Simulation summary

[SevenNet-0 (machine-learned potential)] ordered In0.25Ga0.5Al0.25Sb0.5As0.5 in Cm, -1% uniaxial strain along [001]: lowest zone-center optical phonon frequency (negative if imaginary) = 51.91 cm-1
[DFT (r2SCAN)] Mg2LuNbO6 in R3 (remark: doubtful): harmonic mean of the directional hole effective masses = 1.979 m_e
[optB88-vdW] CoNi2 in I4/mmm: cell volume per atom = 10.8 Å^3/atom
[PET-OMat-S (machine-learned potential)] L21 MnFe2Ga (remark: not the ground state): cell volume per atom = 11.5 Å^3/atom
[DFT-PBEsol] BaSnHgO2Cl2 in Cm: Hill shear modulus = 14.81 GPa, Hill Young's modulus E_H = 38.65 GPa, polycrystalline Poisson's ratio ν (Hill average) = 0.304, v_L (polycrystal) = 2.977 km s⁻¹, transverse sound velocity v_t of the polycrystalline aggregate = 1.578 km s⁻¹
[DFT (r2SCAN)] K7TaO6 in R3 (remark: without LO-TO splitting): maximum zone-center phonon frequency (no LO-TO splitting) = 634 cm-1
[PET-OMAD-S (machine-learned potential)] Sc2RuIr in Fm-3m: bulk elastic modulus = 154 GPa
[MACE-MPA-0 (machine-learned potential)] Cd3Ga3Sb3Se2S in Cm: cell volume per atom = 29.2 Å^3/atom
[hybrid DFT (HSE06)] Cd4MnSe2Te3 in Imm2 (remark: not the ground state): maximum spin magnetic moment on a single atom = 4.656 μB
[MACE-MPA-0 (machine-learned potential)] Sc3RhAl3Si2 in P-62m: bulk elastic modulus = 103 GPa
[hybrid DFT (HSE06)] matlockite-type PbFBr: calculated min. direct gap = 3.601 eV
[DFT-PBEsol] NiRhAl2 in Fm-3m: electronic DOS in a window of about ±0.2 eV centered on the Fermi energy = 0.609 states/eV per atom, Fermi velocity averaged over the Fermi surface = 4.908 10⁵ m/s, isotropically averaged Drude plasma energy = 6.477 eV, mean ρ_0 × λ over crystal directions = 7.442 10⁻¹⁶ Ω m²
[SevenNet-l3i5 (machine-learned potential)] TiIrCoIn in F-43m (remark: without LO-TO splitting): maximum zone-center phonon frequency (no LO-TO splitting) = 174 cm-1
[PET-OMAD-S (machine-learned potential)] Ba2Te2Se3S in Fmm2: Hill shear modulus = 17.97 GPa, Hill Young's modulus E_H = 46.59 GPa, maximum zone-centre vibrational frequency of the computational cell = 169.9 cm-1, polycrystalline Poisson's ratio ν (Hill average) = 0.296, v_L (polycrystal) = 3.323 km s⁻¹, transverse sound velocity v_t of the polycrystalline aggregate = 1.788 km s⁻¹
[rVV10] HfVBr6 in P-31m: magnetization M = 0.00 Bohr magnetons per atom
[DD-RSH-CAM] cadmium germanium phosphide chalcopyrite: calculated E_gap = 1.64 eV; vs expt.: band gap = 1.8 eV
[DFT (r2SCAN)] Zr4TiNbN6 in P3m1: electronic DOS in a window of about ±0.4 eV centered on the Fermi energy = 0.352 states/eV per atom
[PET-OMat-S (machine-learned potential)] AgCuHgGeS4 in I-4: lowest zone-center optical phonon frequency (negative if imaginary) = 34.78 cm-1, Tr(κ_L)/3 at room temperature = 0.997 W m⁻¹ K⁻¹, in-plane (⊥ c) lattice thermal conductivity at room temperature = 1.117 W m⁻¹ K⁻¹, κ_L,c(300 K) = 0.757 W m⁻¹ K⁻¹, average κ_L at room temperature (isotopically pure) = 1.000 W m⁻¹ K⁻¹
[revTPSS] SrCaPt3Zn in R3m, at 5 GPa: cell volume per atom = 18.1 Å^3/atom
[DFT-PBEsol] Cu2ZnHfS4 in I-42m, +0.8% biaxial strain in the (001) plane: energy relative to the unstrained structure = 0.629 meV per atom, mean in-plane stress (negative in compression) = 0.656 GPa
[OFR2] GeSc2STe3 in R3m, -1% biaxial strain in the (0001) plane: electronic DOS in a window of about ±0.2 eV centered on the Fermi energy = 0.251 states/eV per atom
[DD-RSH-CAM] Sr2LuPO6 in Fm-3m, started as Fm-3m: calculated E_gap = 8.33 eV
[DFT (r2SCAN)] CaPbHf2O6 in Imm2 (remark: without LO-TO splitting): maximum zone-center phonon frequency (no LO-TO splitting) = 802 cm-1
[hybrid DFT (HSE06)] W2OF8 in C2/m, +1.2% biaxial strain in the (001) plane: calculated E_gap = 1.08 eV